First-principles data

PBEsol predicts that Hg₄S₃Te (P4̄m2) (P-4m2 order) has a unit cell dimension a of 4.289 angstrom, a cell length c of 12.01 angstrom, a density of 7.710 g/cm³ and an average nearest-neighbor distance of 2.594 angstrom.

PBE gives Co₃Ni₅Sn₄V₄ (P4̄3m) a unit cell dimension a of 6.023 angstrom, a density of 8.731 g/cm³ and an average nearest-neighbor distance of 2.579 angstrom.

PBE predicts that Zn2SSe (P63mc) (+3% biaxial strain in the (0001) plane) has a unit cell dimension a of 4.068 angstrom, a cell length c of 12.73 angstrom, a density of 4.401 g/cm³, an average nearest-neighbor distance of 2.414 angstrom, a shortest S nearest-neighbour distance of 2.359 angstrom and a longest S bond length in the first coordination shell of 2.447 angstrom.

PBE gives CaGa4O7 (C2/c) a unit cell dimension a of 13.29 angstrom, a lattice parameter b of 9.233 angstrom, a cell length c of 5.688 angstrom, a density of 4.237 g/cm³, an average nearest-neighbor distance of 1.891 angstrom and a β angle of the conventional unit cell of 104.5 °.